## solid Yb(C2H12B2N)2(thf)2 (C2H12B2N has SMILES [BH3-][N+]([BH3-])(C)C), molecular crystal, space group P21/c, Z = 4 in the primitive cell
rev-vdW-DF2 results
remark: the crystal's bond lengths may be wrong, to judge by measurements
mean Yb-O bond length: 2.300 angstrom
mean Yb-B bond length: 2.771 angstrom
smallest intermolecular B–H separation: 2.81 angstrom
minimum intermolecular H–H distance: 2.12 angstrom
smallest intermolecular C–H separation: 2.92 angstrom